DFT results

| Crystal | System | Theory | Remark | ΔE_rxn (species adsorbed separately) [eV] |
|---|---|---|---|---|
| reaction CH3OH* → CH3* + OH* on Ru(0001) precovered with 1.9 (EtCp) per nm² | in-plane cell area 1.59 nm² | rev-vdW-DF2 | not checked against measurements | -0.82 |